First-principles data

SevenNet-0+D3(BJ) (machine-learned potential) gives Cd substituting for In (next to 1 In and 3 Se) in In2GaSe3 (C2/m) (1 in 12) (remark: doubtful: it relaxed to a cell whose proportions differ from the given one's by over 8%) a substitution energy of 0.43 eV.
DFT-LDA gives a nanosheet of W$_3$Mo$_2$S$_{10}$ (Cm, #8) (2-layer) a calculated lowest direct bandgap of 1.618 eV.
SevenNet-0 (machine-learned potential) gives a S atom occupying a Se lattice site (next to 1 Se) in LaSe$_2$ (P2$_1$/c, #14) (sublattice concentration 1/16) a substitution energy of -0.01 eV.
DFT (PBEsol) gives ZrTi2Fe2Cu (I4mm) a formation energy per atom of -0.25 eV/atom.
HSE06 hybrid DFT predicts that an Ir atom occupying a Ge lattice site in rutile GeO$_2$ (sublattice concentration 1/16) has a calculated gap between the highest occupied and lowest unoccupied levels of 1.887 eV, a net spin magnetic moment per cell of 1 Bohr magnetons and a maximum local spin moment of 0.574 Bohr magnetons.
DFT-LDA gives a Cu atom occupying a Pt lattice site (next to 3 Al and 5 Ru) in Ru$_3$Pt$_4$NiAl$_4$ (Cm, #8) (sublattice concentration 1/12) (remark: doubtful: it includes the strain energy of another functional's geometry) a substitution energy of 1.30 eV.
DD-RSH-CAM predicts that a neutral Se antisite on the S site (next to 4 Cd) in Cd$_3$Zn$_3$S$_2$Se$_4$ (P3m1, #156) (48-site supercell) has a calculated maximum gap around the Fermi energy of 2.261 eV and a calculated gap between the highest occupied and lowest unoccupied levels of 2.261 eV.
HSE06 hybrid DFT gives the (10-10) surface of BaPdIn (P-62m) (13.4 Å film) a work function of 1.97 eV.
r2SCAN meta-GGA gives a neutral Sn antisite on the Mn site in Mn$_2$Pt$_9$Sn (P4/mmm, #123) (relative to the pure elements, supercell of 24 atoms) a ΔE$_f$ of 0.64 eV.
r2SCAN meta-GGA predicts that MgGa2 (P63/mmc) has a formation energy per atom of -0.15 eV/atom. In experiments on MgGa2 (phase not stated), the formation enthalpy is -27.72 kJ/mol (derived from measured fusion and liquid mixing enthalpies, fusion and mixing calorimetry).
r2SCAN+SOC gives the Ta$_5$Ru$_6$Pt(0 0 1) surface (Immm, #71) (19.0 Å thick film) (remark: doubtful: it includes the strain energy of another functional's geometry) a surface energy of 2.88 J/m^2.
DFT (PBEsol) predicts that Nb substituting for Zr in ZrNiGa (P-62m) (1 in 9) has a substitution energy of 0.95 eV.